## ordered BeTe0.5Se0.5 [P-4m2]
PBEsol results
one-third of the trace of the high-frequency dielectric tensor: 6.922
isotropically averaged refractive index n(λ → ∞): 2.631

## ordered Ge0.25Sn0.75O2 [Immm]
PBE results
remark: doubtful
one-third of the trace of the high-frequency dielectric tensor: 4.857
isotropically averaged refractive index n(λ → ∞): 2.204

## BaSrNF [R3m]
PBE+D4 results
one-third of the trace of the high-frequency dielectric tensor: 5.184
isotropically averaged refractive index n(λ → ∞): 2.277

## SnSi7C8 [Pm]
PBE results
one-third of the trace of the high-frequency dielectric tensor: 7.482
isotropically averaged refractive index n(λ → ∞): 2.735

## ordered BeSe0.75S0.25 [P-43m]
PBEsol results
one-third of the trace of the high-frequency dielectric tensor: 5.954
isotropically averaged refractive index n(λ → ∞): 2.440
birefringence (ne − no): 0.000

## Li9Bi2Sb [Immm]
PBEsol results
remark: doubtful
one-third of the trace of the high-frequency dielectric tensor: 11.58
isotropically averaged refractive index n(λ → ∞): 3.403

## GaBAsN [Cm]
PBEsol results
one-third of the trace of the high-frequency dielectric tensor: 10.38
isotropically averaged refractive index n(λ → ∞): 3.221

## InBN2 [P3m1]
PBEsol results
remark: doubtful
one-third of the trace of the high-frequency dielectric tensor: 8.620
isotropically averaged refractive index n(λ → ∞): 2.936

## Ti2CO6 [C222]
PBE results
one-third of the trace of the high-frequency dielectric tensor: 3.764

## cadmium cyanamide [C2/m]
PBEsol results
one-third of the trace of the high-frequency dielectric tensor: 4.564
isotropically averaged refractive index n(λ → ∞): 2.136

## HfZrO4 [Pban]
PBE results
one-third of the trace of the high-frequency dielectric tensor: 5.258
isotropically averaged refractive index n(λ → ∞): 2.293

## ordered Li2Zn0.5Cd0.5Cl4 [F-43m]
PBEsol results
one-third of the trace of the high-frequency dielectric tensor: 3.232
isotropically averaged refractive index n(λ → ∞): 1.798
birefringence (ne − no): 0.000

## antifluorite sodium selenide
PBEsol results
one-third of the trace of the high-frequency dielectric tensor: 3.968
isotropically averaged refractive index n(λ → ∞): 1.992
birefringence (ne − no): 0.000

## NbS2Br2 [C2/m]
PBE+D3(BJ) results
one-third of the trace of the high-frequency dielectric tensor: 5.996
isotropically averaged refractive index n(λ → ∞): 2.449

## Ga2AlP2As [P3m1]
LDA results
one-third of the trace of the high-frequency dielectric tensor: 10.45
isotropically averaged refractive index n(λ → ∞): 3.232

## HfSnS4 [P21]
PBEsol results
remark: doubtful
one-third of the trace of the high-frequency dielectric tensor: 13.70
isotropically averaged refractive index n(λ → ∞): 3.701

## B1 gallium nitride
PBE results
remark: doubtful
one-third of the trace of the high-frequency dielectric tensor: 8.005
observed: GaN (P63mc): electronic permittivity = 5.35

## AlGa2B3N6 [Cm]
PBEsol results
one-third of the trace of the high-frequency dielectric tensor: 5.261
isotropically averaged refractive index n(λ → ∞): 2.294

## ordered YTa0.5Nb0.5O4 [C2]
PBEsol results
one-third of the trace of the high-frequency dielectric tensor: 4.817
isotropically averaged refractive index n(λ → ∞): 2.195

## ordered AlAs0.75Sb0.25 [Pmm2]
PBEsol results
remark: doubtful
one-third of the trace of the high-frequency dielectric tensor: 10.46
isotropically averaged refractive index n(λ → ∞): 3.235

## Zn5S2Se2Te [Imm2]
PBEsol results
remark: doubtful
one-third of the trace of the high-frequency dielectric tensor: 7.331
isotropically averaged refractive index n(λ → ∞): 2.708

## In2AlP2As [P3m1]
LDA results
remark: doubtful
one-third of the trace of the high-frequency dielectric tensor: 11.87
isotropically averaged refractive index n(λ → ∞): 3.445

## sodium niobate [C2/c]
PBEsol results
one-third of the trace of the high-frequency dielectric tensor: 3.885
isotropically averaged refractive index n(λ → ∞): 1.971

## zinc blende ZnS [F-43m]
PBE+U+D3(BJ) results
one-third of the trace of the high-frequency dielectric tensor: 5.755
observed: electronic permittivity = 5.2 (sphalerite)